Task: estimate the PBEsol on r²SCAN+rVV10 geometries result for a (111)-oriented SrTiO3/LaAlO3 perovskite superlattice (1 and 1 cation planes in turn, stress-free, space group I-4, pseudocubic axes a ≤ b ≤ c) (remark: not checked against measurements; its symmetry isn't settled).
Answer: avg. O Born effective charge (BEC, aa component) -2.68 e, bb component of the Born effective charge tensor averaged over O sites -2.68 e and Born effective charge along c averaged over all O ions -2.73 e

Task: estimate the r2SCAN meta-GGA result for an O atom (bonded to 1 Ga and 2 Zn; 3.53 Å from the defect) at an O vacancy (charge 0; the missing O was bonded to 1 In, 1 Ga and 2 Zn; nearest metals Zn at 1.5 Å, Ga at 1.7 Å, In at 1.9 Å, Zn at 2.6 Å and Zn at 3.6 Å) in amorphous In-Ga-Zn-O (In:Ga:Zn = 2:1:2) (remark: not checked against measurements; a learned potential made the glass; with the core hole its sign may differ).
Answer: initial-state O 1s binding energy relative to the average for oxygen in the defect-free film -0.37 eV and initial-state ΔBE(O 1s) vs. the same atom without the defect 0.03 eV